Simulation summary

Calculations on amorphous Si49Y37La14 oxide with HSE06 (remark: a learned potential made the glass) yield a computed energy gap including band tails of 5.737 eV.
Calculations on C80Si20 glass (mass density 3.013 g cm⁻³) with r2SCAN+rVV10 (remark: a learned potential made the glass; this method failed its lab check; its conductivities tend to be low) yield a thermal conductivity (Allen-Feldman, 100 K) of 0.433 W/m-K, a thermal conductivity (Allen-Feldman, 150 K) of 0.751 W/m-K, a thermal conductivity (Allen-Feldman, 200 K) of 1.02 W/m-K, a thermal conductivity (Allen-Feldman, 250 K) of 1.25 W/m-K, a thermal conductivity (Allen-Feldman, 400 K) of 1.66 W/m-K and a thermal conductivity (Allen-Feldman, 500 K) of 1.81 W/m-K.
With r2SCAN+rVV10, we obtain for As26In17Se57 glass (remark: a learned potential made the glass) a mean Born effective charge (BEC) on arsenic atoms of 1.59 e, a mean Born effective charge (BEC) on indium atoms of 3.18 e and a mean Born effective charge (BEC) on selenium atoms of -1.68 e.
With r2SCAN+rVV10, we obtain for amorphous Al52Ti26Zr13Bi9 oxide (remark: a learned potential made the glass) a mean Born effective charge (BEC) on aluminum atoms of 3.05 e, a mean Born effective charge (BEC) on bismuth atoms of 4.11 e, a mean Born effective charge (BEC) on oxygen atoms of -2.22 e, a mean Born effective charge (BEC) on titanium atoms of 4.50 e and a mean Born effective charge (BEC) on zirconium atoms of 4.99 e.
Calculations on Ge23Se68Te9 glass with r2SCAN+rVV10 (remark: a learned potential made the glass) yield an optical dielectric constant of 6.89 and a static dielectric constant of 9.10.
Calculations on amorphous As26Si5S69 with a learned potential yield a density ρ of 2.576 g/cc, a number of atoms per unit volume of 36.076 atoms/nm³ and a mean coordination number ⟨r⟩ of 2.360.
Calculations on 83TiO2–17Al2O3 glass (mol%) with r2SCAN+rVV10 (remark: a learned potential made the glass; this method failed its lab check; its conductivities tend to be low) yield a thermal conductivity (Allen-Feldman, 600 K) of 1.51 W/m-K.
With r2SCAN+rVV10, we obtain for 70.1SiO2–19.5Na2O–10.4Al2O3 glass (mol%) (remark: a learned potential made the glass) a density ρ of 2.40 g/cc.
Calculations on amorphous C53H19Si19O9 at 2.348 g/cm³ with r2SCAN+rVV10 (remark: a learned potential made the glass) yield a hydrostatic pressure of 2.5 GPa.
Calculations on non-crystalline Ca40Zr40Cu20 with r2SCAN (remark: a learned potential made the glass; the alloy has partly unmixed; this method failed its lab check) yield a thermal conductivity κ at 600 K of 8.97 W/m-K.
Calculations on 58.5Al2O3–30.2B2O3–11.3MgO glass (mol%) with r2SCAN+rVV10 (remark: a learned potential made the glass) yield an optical dielectric constant of 2.62 and a static dielectric constant of 7.47.
Calculations on Hf0.65Al0.2Si0.15O0.76N0.76 glass with r2SCAN+rVV10 (remark: a learned potential made the glass; this method failed its lab check; its conductivities tend to be low) yield an Allen-Feldman thermal conductivity at 300 K of 0.763 W/m-K and a thermal diffusivity (300 K) of 0.318 mm²/s.
Calculations on a substitutional S impurity at the Si site (S_Si) in Si33.33O66.67 glass (site-to-site average) with HSE06 (remark: this method missed its lab check; a learned potential made the glass; HSE06 spreads holes too much in silica) yield a vertical transition level (+1 → 0) relative to the valence band maximum of 4.16 eV, a vertical transition level (+1 → 0), depth below the conduction band minimum of 3.33 eV, a vertical transition level (0 → +1) relative to the valence band maximum of 0.49 eV, a vertical transition level (0 → +1), depth below the conduction band minimum of 7.00 eV, a vertical transition level (-1 → 0) relative to the valence band maximum of 2.54 eV and a vertical transition level (-1 → 0), depth below the conduction band minimum of 4.95 eV.
Calculations on Si0.38Al0.33La0.29O1.495N0.13 glass with HSE06 (remark: a learned potential made the glass) yield a computed energy gap including band tails of 4.615 eV.
With r2SCAN with HSE06's shift, we obtain for amorphous Hf67Ba18La15 oxide (remark: a learned potential made the glass) a computed Tauc optical gap of 5.484 eV and a refractive index (633 nm) of 1.999.
Calculations on 70Ta2O5–30La2O3 glass (mol%) with r2SCAN+rVV10 (remark: a learned potential made the glass) yield a density ρ of 7.52 g/cc.
With r2SCAN+rVV10, we obtain for Ge34Sb31Te35 glass (remark: a learned potential made the glass; this method failed its lab check; its conductivities tend to be low) an Allen-Feldman thermal conductivity at 300 K of 0.159 W/m-K and a thermal diffusivity (300 K) of 0.124 mm²/s.
Calculations on Mo44B40Co10W6 glass with r2SCAN (remark: a learned potential made the glass) yield a constant-volume specific heat (harmonic approximation, 500 K) of 0.359 kJ/(kg K) and a constant-volume specific heat (harmonic approximation, 600 K) of 0.368 kJ/(kg K).
With r2SCAN+rVV10, we obtain for amorphous Si69Al20Zr11 oxide (remark: a learned potential made the glass) an optical dielectric constant of 2.41 and a static dielectric constant of 5.44.
Calculations on Sb45Ge19S36 glass with r2SCAN+rVV10 (remark: a learned potential made the glass; this method failed its lab check; its conductivities tend to be low) yield an Allen-Feldman thermal conductivity at 300 K of 0.158 W/m-K and a thermal diffusivity (300 K) of 0.115 mm²/s.
Calculations on amorphous Ta49Ti34B17 with r2SCAN (remark: a learned potential made the glass; not converged) yield a Seebeck coefficient α (T = 300 K) of 4.2 uV/K.
Calculations on 75SiO2–25SrO glass (mol%) with r2SCAN (remark: a learned potential made the glass) yield a formation energy E_f of -3.024 eV/atom.
With r2SCAN+rVV10, we obtain for SiO0.364N1.091 glass (remark: a learned potential made the glass) an optical dielectric constant of 3.65 and a static dielectric constant of 7.38.
Calculations on Si43N27H21C9 glass (mass density 2.401 g cm⁻³) with r2SCAN+rVV10 (remark: a learned potential made the glass) yield a mean Born effective charge (BEC) on carbon atoms of -1.53 e, a mean Born effective charge (BEC) on hydrogen atoms of -0.25 e, a mean Born effective charge (BEC) on nitrogen atoms of -2.72 e and a mean Born effective charge (BEC) on silicon atoms of 2.25 e.
Calculations on 18.3Ta2O5–36.7TiO2–20.1SiO2–24.9TeO2 glass (mol%) with r2SCAN+rVV10 (remark: a learned potential made the glass) yield an optical dielectric constant of 4.13 and a static dielectric constant of 16.8.
Calculations on a substitutional Ru impurity at the La site (Ru_La) in La40O60 glass with HSE06 (remark: this method missed its lab check; a learned potential made the glass) yield a 1σ site-to-site variation in the vertical trap level above EV, charge state change +3 to +2 of 0.42 eV, a 1σ site-to-site variation in the vertical trap level above EV, charge state change +2 to +1 of 0.18 eV, a 1σ site-to-site variation in the vertical trap level above EV, charge state change +1 to +2 of 0.12 eV, a 1σ site-to-site variation in the vertical trap level above EV, charge state change +1 to 0 of 0.13 eV, a 1σ site-to-site variation in the vertical trap level above EV, charge state change 0 to +1 of 0.14 eV and a 1σ site-to-site variation in the vertical trap level above EV, charge state change 0 to -1 of 0.16 eV.
Calculations on Ge32Sb29Te29Se10 glass with r2SCAN+rVV10 (remark: a learned potential made the glass; this method failed its lab check; its conductivities tend to be low) yield a thermal conductivity (Allen-Feldman, 600 K) of 0.164 W/m-K.
With r2SCAN+rVV10, we obtain for amorphous In38Sn36Al18Hf8 oxide (remark: a learned potential made the glass) a Cahill minimum lattice thermal conductivity at 300 K of 1.0 W/m-K, a κ_min (Cahill-Pohl, high-T limit) of 1.2 W/m-K, a longitudinal sound velocity of 5.55 km s⁻¹ and a transverse speed of sound of 2.87 km s⁻¹.
With r2SCAN+rVV10, we obtain for amorphous Hf51Ti39Zr10 oxide (remark: a learned potential made the glass) a mean Born effective charge (BEC) on hafnium atoms of 5.18 e, a mean Born effective charge (BEC) on oxygen atoms of -2.54 e, a mean Born effective charge (BEC) on titanium atoms of 4.86 e and a mean Born effective charge (BEC) on zirconium atoms of 5.44 e.
With r2SCAN+rVV10, we obtain for Ge8S56Se36 glass (remark: a learned potential made the glass) a density ρ of 2.99 g/cc.
With r2SCAN with HSE06's shift, we obtain for Ge11Te71Se18 glass (remark: a learned potential made the glass) a refractive index (1550 nm) of 4.293.
Calculations on amorphous Al72La28 oxide with r2SCAN (remark: a learned potential made the glass) yield a static dielectric constant of 12.912.